## BePb3S4 in P-43m
r2SCAN meta-GGA results
density: 5.461 g/cm^3
average nearest-neighbor distance ⟨d_NN⟩: 2.427 Å
unit-cell parameter a: 6.134 Å
average distance from Pb to its 4 nearest neighbors: 2.855 Å

## In₃Al₅ in Amm2
DFT (PBEsol) results
density: 4.809 g/cm^3
average nearest-neighbor distance ⟨d_NN⟩: 2.852 Å
unit-cell parameter a: 4.578 Å
lattice constant b: 5.908 Å
unit cell dimension c: 12.24 Å
average distance from Al to its 12 nearest neighbors: 3.101 Å

## Al₄SrBaS₈ in C222
r2SCAN meta-GGA results
density: 2.828 g/cm^3
average nearest-neighbor distance ⟨d_NN⟩: 2.384 Å
unit-cell parameter a: 5.923 Å
lattice constant b: 10.77 Å
unit cell dimension c: 10.85 Å
average distance from Ba to its 8 nearest neighbors: 3.268 Å

## TiHf₂Te₆ in P-31m
r²SCAN+D3(BJ) results
density: 7.333 g/cm^3
average nearest-neighbor distance ⟨d_NN⟩: 2.814 Å
unit-cell parameter a: 6.768 Å
unit cell dimension c: 6.681 Å
average distance from Ti to its 6 nearest neighbors: 2.800 Å
average distance from Hf to its 6 nearest neighbors: 2.862 Å

## Co₅FeMn₂Hf₄ in C2/m
DFT (PBEsol) results
density: 12.25 g/cm^3
average nearest-neighbor distance ⟨d_NN⟩: 2.514 Å
unit-cell parameter a: 8.428 Å
lattice constant b: 4.898 Å
unit cell dimension c: 8.221 Å
conventional-cell β: 110.3 deg

## CuSrBaSi₂O₇ in P2₁
HSE06 hybrid DFT results
density: 4.332 g/cm^3
average nearest-neighbor distance ⟨d_NN⟩: 1.809 Å
unit-cell parameter a: 5.174 Å
lattice constant b: 8.221 Å
unit cell dimension c: 8.231 Å
conventional-cell β: 90.72 deg

## Co8Fe4SiGe3 in Pm-3m
DFT (PBEsol) results
density: 8.796 g/cm^3
average nearest-neighbor distance ⟨d_NN⟩: 2.418 Å
unit-cell parameter a: 5.621 Å
average distance from Si to its 8 nearest neighbors: 2.402 Å
average distance from Ge to its 8 nearest neighbors: 2.445 Å

## ZrHfSe₄I₄ in P1
HSE06+D3 results
density: 5.512 g/cm^3
average nearest-neighbor distance ⟨d_NN⟩: 2.643 Å
unit-cell parameter a: 7.283 Å
lattice constant b: 7.317 Å
average distance from Zr to its 9 nearest neighbors: 2.928 Å
average distance from Hf to its 9 nearest neighbors: 2.911 Å